Task: estimate the r2SCAN result for Mn4Cu2Ga2N [I4/mmm, No. 139].
Answer: formation energy -0.28 eV per atom

Task: estimate the r²SCAN+U result for Na4FeOsW2O12 [P-1, No. 2].
Answer: formation energy -1.98 eV per atom

Task: estimate the r²SCAN+U result for Mn2TiO6 [Pnc2].
Answer: formation energy -2.30 eV per atom

Task: estimate the r²SCAN+U result for Mg5Ni2O8 [I4/mmm, No. 139].
Answer: formation energy -2.21 eV per atom